{"compound": "Ag2ZnSiSSe3", "space_group": "Cm", "method": "r2SCAN meta-GGA", "shortest distance from Se to its first shell of neighbours [Å]": 2.239, "longest distance from Se to its first shell of neighbours [Å]": 2.761}
{"compound": "HfTaSeTe3", "space_group": "Pm", "method": "r2SCAN+rVV10", "shortest distance from Se to its first shell of neighbours [Å]": 2.624, "longest distance from Se to its first shell of neighbours [Å]": 2.644}
{"compound": "Pb6SSeTe4", "space_group": "Cm", "method": "HSE06 hybrid DFT", "shortest distance from Se to its first shell of neighbours [Å]": 3.022, "longest distance from Se to its first shell of neighbours [Å]": 3.249}
{"compound": "Pb6CdSnSe8", "space_group": "P2/m", "method": "HSE06 hybrid DFT", "shortest distance from Se to its first shell of neighbours [Å]": 2.916, "longest distance from Se to its first shell of neighbours [Å]": 3.176}
{"compound": "Cu2GeSe3", "space_group": "Cc", "method": "GGA-PBEsol", "shortest distance from Se to its first shell of neighbours [Å]": 2.371, "longest distance from Se to its first shell of neighbours [Å]": 2.506}